Calculated properties

Compound & Space group & Case & Theory & Result & experiment \\
\hline
LaPd2Zn & P63/mmc & - & MACE-MPA-0 (machine-learned potential) & bulk modulus 75 GPa & - \\
wurtzite InP(10-10) surface & - & t$_{film}$ = 10.8 Å & Vashishta (force field) & surface energy 0.50 J/m2 & InP (F-43m): surface energy 0.86 J/m² (single crystal, (110) face, indentation bend fracture) \\
Li4BrCl3 & Pm-3m & - & PET-OMat-S+D3(BJ) (machine-learned potential) & volume 16.9 Å³/atom & - \\
Nb$_5$Te$_4$(001) surface & I4/m, #87 & t$_{film}$ = 3.6 Å & r2SCAN & work function 4.09 eV & - \\